- hydroxylated anatase TiO2(001) surface (4.7 terminal OH/nm²), Ti atom (in Cl2HOTi; bonded to O and 2 Cl, and to 2 O of the surface) of the adsorbed product of the step O-TiCl3* + H2O → O-TiCl2(OH)* + HCl (earlier: TiCl4 binds at O-H and loses Cl as HCl), surface coverage 0.78 nm⁻²: r2SCAN ΔSCF on r2SCAN+rVV10 geometries (remark: its lab check passed, but had no case like this; the real surface's full reconstruction is left out; the product may have lower forms; less sure for a transition metal in a compound) Ti 2p3/2 initial-state shift vs. the substrate line -0.38 eV
- amorphous Al2O3 surface with OH at an areal density of 7.2 nm⁻², Ti atom (bonded to 4 O, and to O of the surface) of intact adsorbed Ti(OMe)4, surface coverage 0.90 nm⁻²: r2SCAN ΔSCF on r2SCAN+rVV10 geometries (remark: not checked against measurements; one small patch, and a learned potential made the glass; the surface is metastable, as it has a lower form; less sure for a transition metal in a compound) initial-state part of the Ti 2p3/2 shift (relative to Ti bonded to 4 O in gaseous Ti(OMe)4) 1.38 eV